Simulation summary

tetragonal Mn$_{2}$Si$_{2}$Th(103) [I4/mmm]
functional: r2SCAN
surface formation energy: 1.43 J m⁻²

tetragonal Al$_{5}$Ni [I4/mcm]
functional: r2SCAN
bulk elastic modulus: 104 GPa